Computed values

We ran optB86b-vdW on GaPtTi (space group P6_3/mmc) and found that its energy of formation is -0.84 eV per atom.